First-principles data

1. wolframite-type MgWO4 (P2/c), +3.38% shear strain between [100] and [010]: optB88-vdW calculated smallest direct gap 3.613 eV; vs experimental value: unstrained MgWO4 (wolframite, P2/c): band gap = 4.06 eV (direct, optical absorption)
2. InAl3P2Sb2 (Cm), -1% biaxial strain in the (001) plane: HSE06 hybrid DFT (remark: without LO-TO splitting) highest zone-center phonon 439 cm⁻¹
3. SrBi2O4 (C2/m), -1% uniaxial strain along [001]: rVV10 energy relative to the unstrained cell 0.174 meV/atom, uniaxial stress, positive in tension -0.307 GPa
4. RhZn2Al6 (P-62m): HISS (remark: without LO-TO splitting) highest zone-center phonon 325 cm⁻¹
5. KNaIn2Br4 (P2/m): GGA-PBEsol (remark: without LO-TO splitting) highest zone-center phonon 141 cm⁻¹
6. Ca2IrPt3 (R-3m): HSE06 hybrid DFT (remark: without LO-TO splitting) highest zone-center phonon 222 cm⁻¹
7. Fr2Mn2Br5Cl (Amm2): r2SCAN+rVV10 (remark: not the ground state) electron effective mass 1.43 electron masses
8. D022 VPt3, +3% biaxial strain in the (100) plane: GGA-PBEsol lowest optical phonon at the zone centre (negative if imaginary) 100.8 cm⁻¹
9. Zr3PdCu2Al3 (P-62m): rMS-RPBEl formation energy -0.61 eV per atom
10. Cd2Hg2SeS2Te (Pm), -1% uniaxial strain along [010]: SevenNet-l3i5 (machine-learned potential) volume 29.8 Å³ per atom
11. Ni5Al3 (Im-3m): LDA (VWN) density of states within about 0.2 eV of the Fermi level 0.573 states/eV per atom
12. CuAgHgGeS3Te (P1): r2SCAN meta-GGA density 5.925 g/cm³, mean distance to the nearest neighbour 2.378 Å, lattice constant a 5.746 Å, lattice constant b 5.858 Å, lattice constant c 6.828 Å, mean distance from Ag to its 4 nearest neighbours 2.608 Å
13. Au2CdI4 (I-42m): GGA-PBEsol (remark: without LO-TO splitting) highest zone-center phonon 144 cm⁻¹
14. CuHg2AlTe4 (I-4): r2SCAN meta-GGA formation energy -0.32 eV per atom
15. LiZnP (F-43m): GGA-PBEsol Poisson's ratio (Hill average) 0.190, longitudinal speed of sound in a polycrystal 6.210 km/s, transverse speed of sound in a polycrystal 3.841 km/s, elastic Debye temperature 510.0 K
16. CaZnAl2 (R-3m): HSE06 hybrid DFT (remark: without LO-TO splitting) highest zone-center phonon 275 cm⁻¹